{"compound": "Hg₂ZnSTe₂", "space_group": "Cm, #8", "system": "Sb-for-Te substitution (site 2 of 4), 1 out of 12", "method": "r2SCAN", "remark": "doubtful", "net spin moment of the cell [μB]": 0.250, "largest spin moment on one atom [μB]": 0.047}
{"compound": "CrPd₁₄Te", "space_group": "P4/mmm, #123", "system": "neutral Te-on-Pd antisite (site 1 of 5), supercell of 32 atoms", "method": "r2SCAN", "remark": "doubtful", "net spin moment of the cell [μB]": 6.132}